Calculated properties

Within r2SCAN with HSE06's opening, amorphous SiO2/largely crystalline HfO2 with an oxide layer whose cations are 75% B and 25% Hg (remark: a learned potential made the glass) is found to have a calculated slab band gap of 3.560 eV.
Within r2SCAN with HSE06 band edges, InGaAs2(110) with a W5Si3 overlayer (remark: this method failed its lab check) is found to have an electron Schottky barrier of -0.08 eV and a hole Schottky barrier of 0.60 eV.
Within r2SCAN+rVV10, orthorhombic YSi(010)/monoclinic Bi2In4S9(101) (remark: this method failed a lab check: work of separation) is found to have an ideal work of separation of 1.69 J m⁻².
Within r2SCAN+rVV10, R-3m RbLuSe2(10-14) on P42/mnm GeO2(100) is found to have an ideal work of separation of 0.71 J m⁻², a shortest nearest-neighbor distance across the interface of 2.27 Å and an interfacial dipole shift of -1.54 eV.
Within HSE06+SOC, a GaSb/CdS1−xTex (x = 0.5625) heterostructure, (110) orientation, at the in-plane lattice constant of GaSb (remark: this method failed a lab check: barrier for electrons) is found to have a conduction band lineup (CdS0.4375Te0.5625 measured from GaSb) of -0.339 eV.
P4mm BaTiO3(100), distorted by relaxation, on Pnma SrRuO3(010) was studied in r2SCAN+rVV10 (remark: carriers leaked into the film; this method missed its lab check), where its electronic contribution to the film's out-of-plane dielectric constant equals 5.77.
Within r2SCAN+rVV10, TiO2(100) [P42/mnm]/hexagonal MgTe(10-10) is found to have an ideal work of separation of 0.49 J m⁻², a shortest nearest-neighbor distance across the interface of 1.99 Å and an interfacial dipole shift of -0.31 eV.
a cubic Si(110)/tetragonal AlInP2(100) [zincblende (110)] junction, coincidence cell 3 was studied in r2SCAN+rVV10 with dielectric-dependent hybrid r2SCAN band edges (remark: not checked against measurements), where its valence band lineup (Si measured from AlInP2) equals 0.58 eV and its conduction band lineup (Si measured from AlInP2) equals -0.68 eV.
Pt3Sn(111) on CaWO4(001) (scheelite structure) was studied in r2SCAN+rVV10 with HSE06 band edges, where its electron Schottky barrier equals 1.40 eV.
Within r2SCAN meta-GGA, a SixTi1−xO2 (x = 0.6)/Si stack (remark: a learned potential made the glass; this method failed its lab check) is found to have a density of the dielectric of 2.410 g/cm^3 and a high-frequency dielectric constant of the insulator of 2.713.
Within r2SCAN+rVV10, the ML WSSe (S side down)/Ti(11-20) interface (remark: the sheet didn't stay whole) is found to have an ideal work of separation (unrelaxed) of 3.497 J m⁻², an interlayer distance of 1.687 Å, a work function Φ of the contact of 3.327 eV and a vacuum level with the sheet relative to that without it of 0.770 eV.
rhombohedral PtCoO2(0001)/trigonal GeO2(10-11) was studied in r2SCAN+rVV10, where its shortest nearest-neighbor distance across the interface equals 1.99 Å.